an O vacancy near the interface of amorphous ZrO2 on amorphous Al2O3 (0.5 Å into the amorphous Al2O3 from interface 2, at a site bonded to 2 Al + 1 Zr) was studied in HSE06 (remark: one site in one model; this method missed its lab check), where its defect level (+1/0) above E_V of a-ZrO2 equals 3.12 eV, its (+1/0) charge transition level below the CBM of amorphous ZrO2 equals 1.94 eV, its defect level (+1/0) above E_V of a-Al2O3 equals 2.74 eV and its (+1/0) charge transition level below the CBM of amorphous Al2O3 equals 2.70 eV.